- AlKNCl in #160: vdW-DF-cx (remark: without LO-TO splitting) highest phonon wavenumber at q = 0 (without LO–TO splitting) 933 1/cm
- ordered In1.5Al0.5O3 in #146: SevenNet-0 (machine-learned potential) (remark: without LO-TO splitting) highest phonon wavenumber at q = 0 (without LO–TO splitting) 597 1/cm
- Ca2SnTiO6 in Pmm2: rigid-ion Morse (force field) (remark: doubtful; without LO-TO splitting) highest phonon wavenumber at q = 0 (without LO–TO splitting) 836 1/cm
- AlInO3 in #221: SevenNet-l3i5 (machine-learned potential) (remark: without LO-TO splitting) highest phonon wavenumber at q = 0 (without LO–TO splitting) 813 1/cm
- ordered Cd0.5Zn0.5Te in #156: bond-order (force field) (remark: without LO-TO splitting) highest phonon wavenumber at q = 0 (without LO–TO splitting) 225 1/cm
- ordered InP0.5As0.5 in #115, +2% biaxial strain in the (110) plane, other dimensions held: PET-OMAD-S (machine-learned potential) (remark: without LO-TO splitting) highest phonon wavenumber at q = 0 (without LO–TO splitting) 280 1/cm
- Al2TeSe in P4/mmm: PET-MAD-S 1.6 (machine-learned potential) (remark: without LO-TO splitting) highest phonon wavenumber at q = 0 (without LO–TO splitting) 199 1/cm
- MgGeN2 (magnesium germanium nitride) in #160, -2% biaxial strain in the (0001) plane: DFT-LDA (remark: doubtful; without LO-TO splitting) highest phonon wavenumber at q = 0 (without LO–TO splitting) 860 1/cm
- AgCd in #221: TPSS (remark: without LO-TO splitting) highest phonon wavenumber at q = 0 (without LO–TO splitting) 140 1/cm
- ZnWO4 in P2/c, +1.5% uniaxial strain along [100], other dimensions held: GGA-PBEsol (remark: without LO-TO splitting) highest phonon wavenumber at q = 0 (without LO–TO splitting) 867 1/cm [measured: unstrained ZnWO4 (wolframite, P2/c): highest zone-centre phonon 906.9 cm⁻¹ (298 K, highest Raman-active mode, Ag; infrared modes not listed, Raman spectroscopy)]
- RuPt5Ge2Si in #6: MACE-MPA-0 (machine-learned potential) (remark: without LO-TO splitting) highest phonon wavenumber at q = 0 (without LO–TO splitting) 353 1/cm
- HfNiSi in F-43m: PET-OMat-S (machine-learned potential) (remark: without LO-TO splitting) highest phonon wavenumber at q = 0 (without LO–TO splitting) 306 1/cm